| Formula | Symmetry | Case | Method | Remark | Result |
|---|---|---|---|---|---|
| single magnesium adatom at a close-packed step of Pt(100) | - | - | RPBE | the same calculation in r2SCAN+rVV10 missed its lab check on barriers | migration barrier on the upper terrace, by hopping 0.719 eV; Ea for hopping along the step foot 0.432 eV; interlayer hopping barrier Ea, upper step edge → lower terrace 0.829 eV; step-edge (Ehrlich–Schwoebel) barrier for interlayer hopping, descent saddle minus terrace saddle 0.222 eV; step-edge exchange barrier for downward transport, referenced to the adatom at the upper edge 0.874 eV; ΔEES for the exchange mechanism, ETS(descent) − ETS(terrace) 0.266 eV |
| hydroxylated w-ZnO(0001) with a bridging OH coverage of 5.6 nm⁻² | - | Sn atom (in C4H13N2OSn; bonded to 2 N and O, and to 2 O of the surface) of the adsorbed product of the step O-Sn(NMe2)3* + H2O → O-Sn(NMe2)2(OH)* + HNMe2 (earlier: Sn(NMe2)4 binds at O-H and loses NMe2 as HNMe2), adsorbed at an areal density of 0.92/nm² | r2SCAN+rVV10 | the slab has an unscreened polarization field; the product may have lower forms | shortest Sn-N bond distance 2.03 Å; largest bond length d(Sn–N) 2.26 Å; Sn–O bond length 2.18 Å; closest Sn–O contact distance to the surface 1.94 Å; largest Sn(adsorbate)–O(surface) bond distance 2.07 Å; z coordinate relative to the highest non-hydrogen atom of the slab without adsorbate 1.2 Å |
| a free-standing (100) film of 6 cation layers cut from β (C2/m) Ga2O3 | - | indexed on a 12.2 × 3.0 × 5.8 Å cell, 2×1 cell, with 5 H2O taken up on each face per 35 Å² cell | LDA on r2SCAN+rVV10 geometries | the same calculation in r2SCAN+rVV10 missed its lab check | surface energy (mean of both faces, relative to the crystal and free H2O at 0 K) -1.68 J/m2; ΔE per adsorbed H₂O with respect to the clean film (negative when adsorption is favored) -1.081 eV |
| baddeleyite (zirconium dioxide) | - | Se_O defect, 3-fold Zr-coordinated O site, mean distance 2.09 Å, total magnetic moment 1 μB for q = +1 and 0 μB for q = 0 | HSE | it has rearranged away from the named sites; one charge is never the lowest (negative U); such values missed their lab check | reorganisation energy λ for q = +1, starting at the q = 0 equilibrium geometry 0.99 eV; Huang–Rhys factor S for relaxation in charge state +1 from the geometry of charge state 0 30; effective phonon energy ħΩ in charge state +1, along the +1/0 configuration coordinate 27 meV; reorganisation energy λ for q = 0, starting at the q = +1 equilibrium geometry 1.24 eV; Huang–Rhys factor S for relaxation in charge state 0 from the geometry of charge state +1 36; effective phonon energy ħΩ in charge state 0, along the +1/0 configuration coordinate 29 meV |
| amorphous InGaZnO_x (In/Ga/Zn molar ratio 5/1/3) | - | O atom (bonded to 2 In and 2 Zn; 2.98 Å from the defect) at an O vacancy holding one H (charge -1; as H on metal; the missing O was bonded to 3 In and 1 Zn; nearest metals In at 2.0 Å, In at 2.0 Å, Zn at 2.3 Å, In at 2.5 Å and In at 3.7 Å) | r²SCAN | not checked against measurements; a learned potential made the glass; it may ionize in a larger cell; metals trap two of the electrons, and in HSE06 such forms are almost never as stable as charge +1; without the cell's charged background, about 0.2 eV higher per unit of positive charge; with the core hole its sign may differ | O 1s binding energy shift without final-state effects, relative to the O average in the defect-free film -0.32 eV; O 1s binding energy shift in the initial-state approximation, relative to the same atom without the defect 0.00 eV |
| reaction N2H4* → 2 NH2* on Ru(10-15) precovered with 2.2 tmm per nm² | - | 1.35 nm² cell, tmm: trimethylenemethane | r2SCAN+rVV10//rev-vdW-DF2 | the same calculation in rev-vdW-DF2 missed its lab check on clean surfaces' barriers; the layer rearranges into a lower form than its reference; the layer has a lower arrangement that the search missed; counts from the reactant's rearranged layer; the search may have missed a lower arrangement of the layer | activation energy (Ea) relative to the adsorbed reactant state 0.56 eV |
| amorphous SiO2 with 4.1 OH per nm² | - | Cl atom (in Cl2Mo; bonded to Mo; Cl-Mo 2.24 Å) of the adsorbed product of the step O-H* + (O)2MoCl3* → (O)3MoCl2* + HCl (earlier: MoCl5 binds at O-H and loses Cl as HCl, then the grafted group loses Cl as HCl to another O-H), coverage 0.69 per nm² | HSE06 ΔSCF on r2SCAN+rVV10 geometries | its lab check passed, but had no case like this; one small patch, and a learned potential made the glass; the surface is metastable, as it has a lower form; the product may have lower forms | Cl 2p3/2 binding energy (referenced to the vacuum level of the adsorbate-free surface, calibrated to one measured line) 205.50 eV |
| Pca2_1 Hf₀.₅Zr₀.₅O₂ (010) slab in vacuum (6 cation layers) | - | polar axis c, Hf and Zr in alternate planes, 2×1 cell, bare, doped with 2 Gd for Hf and 1 O vacancy per 53 Å² cell, dopants in the outermost cation layer | r2SCAN+rVV10 | not checked against measurements | mean change on doping in the bond vectors of cation layer 1, counted from the face near the dopants 0.68 Å; mean change on doping in the bond vectors of cation layer 2, counted from the face near the dopants 0.28 Å; mean change on doping in the bond vectors of cation layer 3, counted from the face near the dopants 0.10 Å; mean change on doping in the bond vectors of cation layer 4, counted from the face near the dopants 0.02 Å; mean change on doping in the bond vectors of cation layer 5, counted from the face near the dopants 0.01 Å; mean change on doping in the bond vectors of cation layer 6, counted from the face near the dopants 0.00 Å |
| wurtzite AlN with Hf on 6.25% of the cation sites and compensating vacancies on 2.08% of the cation sites | - | (0001) film at +2% biaxial strain, one quasi-random Al44Hf3N48 cell, uniform polarization reversal through the layered hexagonal structure | DFT-LDA | not checked against measurements | polarization reversal barrier 191.7 meV per formula unit; total energy change on polarization reversal with the dopant configuration frozen 1.6 meV per formula unit; ferroelectric polarization Ps along c, half of the total reversal 2P_s 118.3 μC/cm2 |
| gaseous B2H6 | - | name: diborane | binary-encounter-Bethe (BEB) theory on G0W0 levels//ωB97X-D3(BJ) | this method missed its lab check | maximum of the total ionization cross section σ_ion(E) for electron collisions 6.17 Å² |
| wurtzite-type Ga₀.₆₇Sc₀.₃₃N(0001) capacitor with Al-terminated IrAl(001) electrodes at zero bias | - | single-domain ordered alloy film of 8 cation planes, less abundant cation in zigzag chains, atomically sharp contacts to CsCl-type IrAl strained to the film | PBEsol with a finer k-mesh on r2SCAN+rVV10 geometries | the same calculation in r2SCAN+rVV10 missed its lab check; includes any change in the interface's bonding | change in electron Schottky barrier height on polarization reversal (P away from minus toward the electrode) -1.18 eV |
| H-terminated 4H-SiC(0001) (one H per surface Si atom) | - | etch step (*C)3Si• + PF5(g) → (*C)3SiF + PF4(g) (the dangling bond taking F from PF5), 0.98 nm² surface cell | r2SCAN+rVV10 | this method missed its lab check on barriers; on the hexagonally stacked one of this polytype's two terraces; semilocal DFT tends to lower or remove radicals' barriers | energy barrier from the adsorbed reactants to the transition state 0.71 eV; ΔETS vs. isolated reactants 0.49 eV; Ea,rev (from adsorbed products) 1.80 eV; overall energy barrier (largest increase from any state to a subsequent one, including desorption) 0.71 eV |
| zinc-blende cadmium telluride | F4̄3m | Hg_Cd defect, defect charge of 0 | r²SCAN | such values missed their lab check, which had only other elements | initial-state Te 3d core-level shift (CLS) in binding energy vs. pristine bulk, mean over 4 atoms 2.8 Å from the defect centre 0.08 eV; initial-state Cd 3d core-level shift (CLS) in binding energy vs. pristine bulk, mean over 11 atoms 4.6 Å from the defect centre 0.00 eV; Te 3d XPS binding energy shift from the pristine host (initial-state approximation, one atom 5.4 Å away from the defect center) 0.00 eV |
| extra O atom at an interstitial site near the amorphous Al₂O₃/amorphous InGaZn₄O₇ interface | - | 0.7 Å into the amorphous Al2O3 from interface 1, bonded to 1 Al + 3 Zn at charge +1, bonded to 1 Al + 1 Ga + 1 Zn at charge -2, Fermi level at the VBM of amorphous InGaZn4O7, against O2 molecules | HISS | one site in one model; the defect moves or rebonds away from this site; not converged with the cell's size; not checked against measurements | defect formation energy in charge state 0 1.12 eV |
| Au adatom on Rh(111) | - | - | GGA-PBEsol | - | shortest distance to an Rh atom at the transition state of the lowest-barrier hop 2.58 Å; height above the topmost atom of the clean surface at the saddle point of the lowest-barrier hop 2.16 Å; Bader charge at the saddle point for the most favorable hop -0.15 e; absolute value of the Hirshfeld-projected spin moment on the adatom, easiest-hop TS 0.00 μB |
| amorphous InGaZnO_x (In/Ga/Zn molar ratio 1/3/2) | - | O atom (bonded to 1 In, 1 Ga and 1 Zn at 1.84 to 2.12 Å), no defects, quench #8 | r²SCAN | such values missed their lab check; a learned potential made the glass | C_Q (e²qQ/h) of ¹⁷O 3.79 MHz; quadrupole asymmetry parameter η 0.70 |